DFT results

compound	symmetry	functional	remark	excess enthalpy over a mechanical mixture of C2/c Mg2TaN3 and C2/c Mg2NbN3 [meV atom⁻¹]
Mg4TaNbN6	C2	LDA+SOC	doubtful: it includes the strain energy of another functional's geometry	0.109